DFT results

Compound; Symmetry; Functional; Remark; Formation energy [eV per atom]
Ba2PbHfO6; P4/mmm; r²SCAN; -; -2.8
InGa2BN4; Cm; WC; doubtful: it includes the strain energy of another functional's geometry; -0.3